* tetragonal ZrO₂: r2SCAN, Reuss's bound at 300 K bulk modulus in the Reuss approximation at T = 300 K from the r2SCAN meta-GGA 169.0 GPa; vs measured: ZrO2 (phase not stated): bulk modulus 212 GPa
* MoLa₂O₆ in P3̄, #147: r2SCAN, Reuss's bound at 300 K bulk modulus in the Reuss approximation at T = 300 K from the r2SCAN meta-GGA 125.7 GPa